Within HLE17, GaInAl4P4As2 (Cm) (+4.5% [001] uniaxial strain) is found to have a me* of 0.15 m_0. Within r2SCAN-L, C5H10F6N2O4Se2 (P21/c) is found to have a me* of 7.65 m_0. Li4NiPtSe4 (Cm) was studied in PBEsol (remark: doubtful: the gap is so narrow that the bands may be inverted), where its me* equals 0.52 m_0. C8H4N2O2 (P21/c) was studied in rVV10, where its me* equals 2.75 m_0. Within PBEsol, Sr2Ta2O7 (Cmc21) (+2% biaxial strain in the (001) plane) is found to have a me* of 0.73 m_0. Within vdW-DF-cx, YSc3In2N6 (Amm2) (-3.6% biaxial strain in the (001) plane, other dimensions held) is found to have a me* of 0.34 m_0. Within rev-vdW-DF2, SiBr3 (R-3) (lattice parameters set to SiI3 values) (remark: doubtful: two programs disagree under rev-vdW-DF2) is found to have a me* of 1.15 m_0. Al2SSeTe (P1) (P1 order with 62% unlike pairs) was studied in MS2, where its me* equals 0.42 m_0.